DFT results

CuAl2O4 spinel, uniaxially strained by +1% along [001] / MVS / N(E) within ~0.4 eV of E_F 0.414 states/eV per atom / DOS spin polarization near E_F -99.49 % / maximum spin magnetic moment on a single atom 0.672 Bohr magnetons
Fe13Ge3 (Pm-3m) / HSE06 / N(E) within ~0.4 eV of E_F 0.338 states/eV per atom / DOS spin polarization near E_F -31.36 % / maximum spin magnetic moment on a single atom 3.116 Bohr magnetons
trigonal TiNb3S4Se4 (P3m1) / r²SCAN+D3(BJ) (remark: doubtful) / N(E) within ~0.4 eV of E_F 0.367 states/eV per atom
tetragonal PtO (P42/m) / r²SCAN / N(E) within ~0.4 eV of E_F 0.329 states/eV per atom
SrCu2S4 (I41/a) / PBEsol / N(E) within ~0.4 eV of E_F 0.366 states/eV per atom
orthorhombic HfZr2Pt2NiAl3 (Imm2) / PBEsol / N(E) within ~0.4 eV of E_F 0.468 states/eV per atom
tetragonal Ni4Te3SO4 (I4mm), alternating spin-up and spin-down (110) planes / BEEF-vdW / N(E) within ~0.4 eV of E_F 0.592 states/eV per atom / DOS spin polarization near E_F -14.93 % / maximum spin magnetic moment on a single atom 1.024 Bohr magnetons
trigonal Cd3S2Te (P-3m1) / PBEsol / N(E) within ~0.4 eV of E_F 0.193 states/eV per atom
trigonal TaMo2Si3C6 (P3m1) / LDA / N(E) within ~0.4 eV of E_F 0.333 states/eV per atom
tetragonal TaW2Mo5 (P4/mmm) / HSE06 / N(E) within ~0.4 eV of E_F 0.367 states/eV per atom
Ta3Nb2WC6 (P3m1) / r²SCAN / N(E) within ~0.4 eV of E_F 0.356 states/eV per atom
tetragonal AlGaSnBi2 (P42/mmc) / r²SCAN-L / N(E) within ~0.4 eV of E_F 0.507 states/eV per atom
tetragonal PtMn (P4/mmm) / PBEsol (remark: doubtful: the run may have ended in a false, metastable or unconverged electronic or spin state) / N(E) within ~0.4 eV of E_F 0.631 states/eV per atom
Ag6BiSbTe4Se4 (P1) / PBEsol / N(E) within ~0.4 eV of E_F 0.470 states/eV per atom
trigonal VSn2Pt2Se10 (P-3m1) / TASK / N(E) within ~0.4 eV of E_F 0.228 states/eV per atom / DOS spin polarization near E_F 66.05 % / maximum spin magnetic moment on a single atom 2.001 Bohr magnetons
TiMo3Se6Te2 (Imm2), +2.25% biaxial strain in the (010) plane / rev-vdW-DF2 / N(E) within ~0.4 eV of E_F 0.433 states/eV per atom / ΔE vs. the undeformed cell 10.44 meV atom⁻¹ / average of the two in-plane principal stresses (tension taken as positive) 3.497 GPa
VRu5ZrN7 (R3m), on the lattice of VTi5ZrN7 / PBEsol / N(E) within ~0.4 eV of E_F 0.713 states/eV per atom / DOS spin polarization near E_F -5.40 % / maximum spin magnetic moment on a single atom 0.369 Bohr magnetons
tetragonal Sr4WSnO8 (P4/mmm), uniaxially strained by +3% along [100] / r²SCAN / N(E) within ~0.4 eV of E_F 0.214 states/eV per atom / ΔE vs. the undeformed cell 8.833 meV atom⁻¹ / σ_uniaxial (tensile > 0) 6.218 GPa
C18H10F2N2O4 (P-1), at 1 GPa / vdW-DF3-opt1 / N(E) within ~0.4 eV of E_F 0.080 states/eV per atom
tetragonal PtNi4 (I4/mmm), without spin polarization / PBEsol / N(E) within ~0.4 eV of E_F 2.148 states/eV per atom / energy with respect to the ferromagnetically initialized state 32.70 meV per Ni atom
tongbaite (Cr3C2) / rev-vdW-DF2 / N(E) within ~0.4 eV of E_F 0.711 states/eV per atom
ZrTiFe2Ir2Ga2 (P-4m2), P-4m2 order with 67% unlike pairs / r²SCAN / N(E) within ~0.4 eV of E_F 0.216 states/eV per atom / total energy minus that of the P-4m2 configuration in which 100% of pairs are unlike 80.81 meV atom⁻¹
monoclinic Ti4CoNiAl5 (Pm), ε_biax = -1% in the (010) plane / r²SCAN / N(E) within ~0.4 eV of E_F 0.543 states/eV per atom / ΔE vs. the undeformed cell 2.418 meV atom⁻¹ / average of the two in-plane principal stresses (tension taken as positive) -2.611 GPa
HfZr2TiTe8 (P2/m) / rVV10 / N(E) within ~0.4 eV of E_F 0.419 states/eV per atom / VRH shear modulus G 19.58 GPa / polycrystalline Young's modulus (Hill) 48.49 GPa / VRH Poisson's ratio 0.239